Computed values

HSE06 on r2SCAN+rVV10 geometries predicts that a T-phase (P42/nmc) HfO$_{2}$ (112) film with 8 layers of metal ions and vacuum on both sides (hkl for a 3.6 × 3.6 × 5.2 Å cell, ε$_{biax}$ = +3%, bare) (remark: not checked against measurements) has a total energy of the uncleaved crystal at matching strain relative to that of undeformed monoclinic bulk (space group P21/c) of 195.5 meV per cation.